| Formula | Space group | Method | Result | expt. |
|---|---|---|---|---|
| Cu2Th3P2O4 | I4/mmm | DFT (r2SCAN) | net moment 0.0 μB per atom | - |
| rhombohedral Ti2H5 | #166 | DFT (r2SCAN) | net moment 0.0 μB per atom | - |
| cubic NaSr4B3N6 | #229 | DFT (r2SCAN) | density 3.80 g/cm³; energy above competing phases -60 meV/atom; cohesive energy 5.22 eV/atom | density 3.754 g/cm³ (cubic, calculated from X-ray cell) |
| Ca2In | Pnma | r2SCAN+rVV10 | net moment 0.0 μB per atom | - |